Mg2ZnO3 (P-3m1); DD-RSH-CAM with spin-orbit coupling; computed bandgap energy 6.71 eV
Zr7Pt10 (Cmce), (221) surface; r2SCAN; E_surf 1.93 J/m2